First-principles data

At the r2SCAN level, CrMnAs (P4/nmm, no. 129) shows an average phonon frequency of the Cr atoms of 182 cm^-1, an average phonon frequency of the Mn atoms of 136 cm^-1 and an average phonon frequency of the As atoms of 161 cm^-1.
At the r2SCAN level, Mg₂(SeO₃)F₂ (Pnma, no. 62) shows an average phonon frequency of the Mg atoms of 324 cm^-1, an average phonon frequency of the Se atoms of 271 cm^-1, an average phonon frequency of the O atoms of 462 cm^-1 and an average phonon frequency of the F atoms of 302 cm^-1.
According to r2SCAN, CaCuIrO₅ (P1, no. 1) has a vibrational free energy at 50 K of 63 meV atom⁻¹, a vibrational free energy at 100 K of 61 meV atom⁻¹, a vibrational free energy at 200 K of 51 meV atom⁻¹, a vibrational free energy at 298 K of 33 meV atom⁻¹, a vibrational free energy at 600 K of -59 meV atom⁻¹ and a vibrational free energy at 1000 K of -236 meV atom⁻¹.
At the r2SCAN level, BaY₂O₄ (Cmcm, no. 63) (temperature: 600 K) shows a third-order force as a percentage of the second-order force for classical thermal displacements of 22, a 4ph percentage of the scattering rate of heat-carrying modes of 11 and a percentage of κ_lat carried by phonon coherences of 13.
According to r2SCAN + SOC, holes in La₄TiO₄Se₄ (C2/m, no. 12) (remark: The undoped crystal's own electrons and holes change the coefficient by 10 μV/K or more up to 10¹⁸ per cm³ at 600 K and up to 10¹⁹ at 900 K, and the second set's often at heavier doping and lower temperature too. Those values, of which some even have their sign reversed, hang on the gap, and on giving electrons and holes the same relaxation time. r2SCAN usually makes a gap too narrow. HSE06 gives these bands a gap of 1.42 eV) has a S at carrier concentration 1e+18 cm⁻³ and T = 900 K of -172 μV/K, a S at carrier concentration 1e+19 cm⁻³ and T = 900 K of 253 μV/K, a S at carrier concentration 1e+20 cm⁻³ and T = 900 K of 343 μV/K and a S at carrier concentration 1e+21 cm⁻³ and T = 900 K of 153 μV/K.
At the r2SCAN+rVV10 level, CdS (R3m) (at 300 K) shows an intragranular κ_lat along the a axis (grain size 100 nm) of 5.0 W m⁻¹ K⁻¹, a single-grain lattice thermal conductivity κl (b axis, 100 nm grain) of 5.0 W m⁻¹ K⁻¹ and a lattice thermal conductivity along the c axis within a single 100 nm grain of 4.3 W m⁻¹ K⁻¹.
According to r2SCAN+rVV10, BaSr2CaSe4 (P2/m) (at 600 K) has a lattice heat conductivity of 2.4 W m⁻¹ K⁻¹, a kL (no isotope scattering) of 2.4 W m⁻¹ K⁻¹, a κph with boundary scattering for 100 nm grains of 1.8 W m⁻¹ K⁻¹, a phonon thermal diffusivity of 1.8 mm²/s, a constant-volume volumetric heat capacity ρc_v of 1.34 MJ/(m³ K) and an anharmonic phonon linewidth as a percentage of phonon frequency (weighted by heat capacity) of 3.3.
At the r2SCAN + SOC level, electrons in orthorhombic Cu₂ZnSiS₄ shows a largest ratio of power factor to scattering time at 300 K with a thermopower of at least 100 μV/K in magnitude of 2.1 ×10¹⁰ W/(m K² s) and a largest ratio of power factor to scattering time at 600 K with a thermopower of at least 100 μV/K in magnitude of 34 ×10¹⁰ W/(m K² s).
At the r2SCAN+rVV10 and r2SCAN level, PtSeS (P3m1, no. 156) shows a maximum longitudinal piezoelectric coefficient e33* of 0.48 C/m², a maximum d33 over all directions of 24.4 pC/N, a maximum shear piezoelectric response d_shear of 20.2 pC/N, an unsigned hydrostatic piezo coefficient dh of 19.8 pC/N, a maximum g33 over all directions of 184 mV m/N and a maximum piezoelectric coupling k² for the thickness mode of 6.9 %.
According to r2SCAN, Cu₂HgSiTeS₃ (Cm, no. 8) has a maximum longitudinal piezoelectric coefficient e33* of 0.57 C/m², a maximum d33 over all directions of 8.7 pC/N, a maximum shear piezoelectric response d_shear of 23.8 pC/N, an unsigned hydrostatic piezo coefficient dh of 2.4 pC/N, a maximum g33 over all directions of 53.6 mV m/N and a maximum piezoelectric coupling k² for the thickness mode of 1.9 %.
At the r2SCAN level, MgGaAlO₄ (P4₁22, no. 91) shows a largest component of the Pockels tensor of 0.00 pm/V, a maximum electro-optic figure of merit n³r of 0.02 pm/V and a highest n³r normalized by the relative permittivity in the field direction of 0.00 pm/V.
According to r2SCAN+rVV10, Ba₄CaSe₅ (R3̄m, no. 166) (temperature: 300 K) has a third-order force as a percentage of the second-order force for classical thermal displacements of 20, a 4ph percentage of the scattering rate of heat-carrying modes of 11 and a percentage of κ_lat carried by phonon coherences of 4.
At the r2SCAN level, Y₃Pd₄ (R3̄, no. 148) shows a ρ (I ∥ a) at 300 K of 36 μΩ-cm and an electrical resistivity along the c axis at 300 K of 31 μΩ-cm.
At the HSE06 + SOC level, electrons in YSc₃(BO₃)₄ (P1̄, no. 2) shows a largest ratio of power factor to scattering time at 300 K with a thermopower of at least 100 μV/K in magnitude of 11 ×10¹⁰ W/(m K² s).
According to r2SCAN + SOC, electrons in SrZrO3 (Cmcm) has a largest ratio of power factor to scattering time at 300 K with a thermopower of at least 100 μV/K in magnitude of 5.7 ×10¹⁰ W/(m K² s) and a largest ratio of power factor to scattering time at 600 K with a thermopower of at least 100 μV/K in magnitude of 32 ×10¹⁰ W/(m K² s).
At the r2SCAN level, YSi₃ (I4/mmm, no. 139) shows a phonon energy at which the cumulative resistivity at 77 K reaches 50% of its total of 15 meV.
At the r2SCAN + SOC level, HfNiSi (Pnma, no. 62) (remark: The undoped crystal's own electrons and holes change the coefficient by 10 μV/K or more up to 10²⁰ per cm³ at 300 K, up to 10²¹ at 600 K and up to 10²¹ at 900 K, and the second set's often at heavier doping and lower temperature too. Those values, of which some even have their sign reversed, hang on the overlap, and on giving electrons and holes the same relaxation time. HSE06 gives these bands no gap) shows an intrinsic electrical conductivity in the a direction divided by the relaxation time at 300 K of 20 ×10¹⁸ per Ω m s, an intrinsic electrical conductivity in the a direction divided by the relaxation time at 600 K of 24 ×10¹⁸ per Ω m s, an intrinsic electrical conductivity in the a direction divided by the relaxation time at 900 K of 29 ×10¹⁸ per Ω m s, an undoped conductivity σ along lattice vector b divided by scattering time τ at 300 K of 29 ×10¹⁸ per Ω m s, an undoped conductivity σ along lattice vector b divided by scattering time τ at 600 K of 37 ×10¹⁸ per Ω m s and an undoped conductivity σ along lattice vector b divided by scattering time τ at 900 K of 48 ×10¹⁸ per Ω m s.
At the r2SCAN+rVV10 level, Ca4P2Te (I-42d) shows a NN Ca–P separation of 2.84 angstrom and a NN Ca–Te separation of 3.07 angstrom.
At the r2SCAN level, CoNi3Si4 (P21/m) shows a V/N of 11.8 Å³ per atom.
At the r2SCAN level, CaHfN₂ (R3̄m, no. 166) shows an ωLO,max of 612 cm^-1.
According to r2SCAN, AgTi₃S₆ (P3̄1c, no. 163) has a highest phonon energy ħω_max of 52 meV.
At the r2SCAN + SOC level, electrons in InSe3 (P1) (remark: The undoped crystal's own electrons and holes change the coefficient by 10 μV/K or more up to 10¹⁸ per cm³ at 900 K, and the second set's often at heavier doping and lower temperature too. Those values hang on the gap, and on giving electrons and holes the same relaxation time. r2SCAN usually makes a gap too narrow. HSE06 gives these bands a gap of 1.37 eV) shows a S at carrier concentration 1e+18 cm⁻³ and T = 600 K of -518 μV/K, a S at carrier concentration 1e+19 cm⁻³ and T = 600 K of -325 μV/K, a S at carrier concentration 1e+20 cm⁻³ and T = 600 K of -159 μV/K and a S at carrier concentration 1e+21 cm⁻³ and T = 600 K of -41 μV/K.
At the r2SCAN level, CaAsP (Pm, no. 6) (temperature: 600 K) shows a median mean free path of heat-carrying phonons of 11 nm, a median group velocity vg of the heat carriers of 2.6 km/s and a thermal-conductivity-weighted median phonon lifetime of 3.4 ps.
At the r2SCAN and PBEsol+U level, BaMn₂As₂ (I4/mmm, no. 139) shows a high-frequency dielectric constant of 11.9, an ionic part of the relative permittivity of 10.5, an index of refraction of 3.45, an optical anisotropy Δn of 0.064, an electronic zero-frequency reflectivity R(0) of 0.303 and an electronic part of the polarisability (αel) of 21.9 Å³ per formula unit.
According to HSE06 + SOC, LiAsSe2 (Cc) has an intrinsic σ/τ at 600 K of 9.9e-05 ×10¹⁸ per Ω m s and an intrinsic σ/τ at 900 K of 0.0095 ×10¹⁸ per Ω m s.
According to r2SCAN+rVV10, K2TeCl6 (P21/c) (remark: without LO-TO splitting) has a highest-frequency Γ mode without LO–TO splitting of 284 cm^-1. When K2TeCl6 (phase not stated) is measured, the highest zone-centre phonon is 301 cm⁻¹ (Raman-active A1g Te-Cl stretch, IR and Raman).
According to r2SCAN, Be2SnSiAs4 (I-4) (at 300 K) has a lattice heat conductivity of 35 W m⁻¹ K⁻¹, a kL (no isotope scattering) of 37 W m⁻¹ K⁻¹, a κph with boundary scattering for 100 nm grains of 11 W m⁻¹ K⁻¹, a phonon thermal diffusivity of 20 mm²/s, a constant-volume volumetric heat capacity ρc_v of 1.71 MJ/(m³ K) and an anharmonic phonon linewidth as a percentage of phonon frequency (weighted by heat capacity) of 0.34.
According to HSE06 + SOC, holes in Ca₂GeS₃ (Immm, no. 71) has a S at carrier concentration 1e+18 cm⁻³ and T = 300 K of 625 μV/K, a S at carrier concentration 1e+19 cm⁻³ and T = 300 K of 427 μV/K, a S at carrier concentration 1e+20 cm⁻³ and T = 300 K of 232 μV/K and a S at carrier concentration 1e+21 cm⁻³ and T = 300 K of 69 μV/K.
At the r2SCAN level, BaTa2O6 (C2/m) shows an O a-axis RMS displacement at 298 K of 0.103 angstrom, a root mean square displacement (RMSD) of O along the crystallographic b axis at 298 K of 0.098 angstrom and a square root of the c-axis mean-square displacement (MSD) of O at 298 K of 0.100 angstrom.
According to r2SCAN+U and HSE06, PrMnGeO₅ (P1̄, no. 2) has an ωLO,max of 824 cm^-1.
According to r2SCAN, MgF2 (Pa-3) has a position of the strongest Raman peak of 197 cm^-1, an area % of the strongest Raman peak of 44, a scattering efficiency per unit path length and solid angle of the strongest Raman peak of 0.42 ×10⁻⁹ per cm per sr, a differential Raman cross section per unit volume summed over all lines of 0.95 ×10⁻⁹ per cm per sr and an isotropic average of the electronic dielectric tensor of 2.05. In the lab, MgF2 (rutile, P42/mnm) shows an electronic permittivity of 1.9.
According to r2SCAN and HSE06, Co₃VSe₂S₂ (Cmm2, no. 35) has a stiffness coefficient c44 of 19.3 GPa, a stiffness coefficient c55 of 14.1 GPa and a stiffness coefficient c66 of 31.2 GPa.